First-principles data

Calculations on a Si atom (in C2H7O3Si; bonded to 3 O, and to O of the surface) of the adsorbed product of the step O-Si(nPr)(OMe)2* + H2O → O-Si(OH)(OMe)2* + C3H8 (earlier: Si(nPr)(OMe)3 binds at O-H and loses OMe as MeOH) on α-cristobalite SiO2(101) with 4.9 Q³ silanols/nm² (adsorbed at a surface density of 0.61 × 10¹⁴ per cm²) with r2SCAN ΔSCF on r2SCAN+rVV10 geometries (remark: not checked against measurements; the product may have lower forms) yield a core-level Si 2p3/2 binding-energy shift (relative to Si bonded to 3 O and C in gaseous Si(nPr)(OMe)3) of 1.23 eV, an initial-state part of the Si 2p3/2 shift (relative to Si bonded to 3 O and C in gaseous Si(nPr)(OMe)3) of 1.55 eV and a final-state (screening) part of the Si 2p3/2 shift (relative to Si bonded to 3 O and C in gaseous Si(nPr)(OMe)3) of -0.32 eV.
With RPBE ΔSCF on r2SCAN+rVV10 geometries, we obtain for a Si atom (in C4H11OSi; bonded to O and 2 C, and to 2 Ru of the surface) of reacted SiMe3(OEt) (split into C4H11OSi (on Ru) and CH3 (on Ru)) on bare Ru(0001) slab (adsorbed at a surface density of 0.99 × 10¹⁴ per cm²) (remark: not checked against measurements; other products may be lower) a core-level Si 2p3/2 binding-energy shift (relative to Si bonded to O and 3 C in gaseous SiMe3(OEt), after adding the adsorbate-free surface's work function) of -1.39 eV.
With r2SCAN ΔSCF on r2SCAN+rVV10 geometries, we obtain for a Si atom (bonded to N and 3 C) of intact adsorbed SiMe3(NMe2) on amorphous Al2O3 surface at a coverage of 7.2 F atoms per nm² (adsorbed at a surface density of 0.90 × 10¹⁴ per cm²) (remark: not checked against measurements; one small patch, and a learned potential made the glass; the surface is metastable, as it has a lower form; a bond of the surface opens) a binding-energy shift ΔE_B of the Si 2p3/2 level from that of Si bound to N and 3 C in gaseous (CH3)3SiN(CH3)2 of 1.49 eV, an initial-state part of the Si 2p3/2 shift (relative to Si bonded to N and 3 C in gaseous SiMe3(NMe2)) of 2.24 eV and a final-state (screening) part of the Si 2p3/2 shift (relative to Si bonded to N and 3 C in gaseous SiMe3(NMe2)) of -0.75 eV.
With PBEsol ΔSCF on r2SCAN+rVV10 geometries, we obtain for a Si atom (bonded to N and 3 C) of intact adsorbed SiMe3(NMe2) on fluorinated (-111) surface of monoclinic HfO2 with 18.3 F atoms per nm² (adsorbed at a surface density of 0.76 × 10¹⁴ per cm²) (remark: not checked against measurements; the surface is metastable, as it has a lower form; a bond of the surface opens) a binding-energy shift ΔE_B of the Si 2p3/2 level from that of Si bound to N and 3 C in gaseous (CH3)3SiN(CH3)2 of 2.13 eV.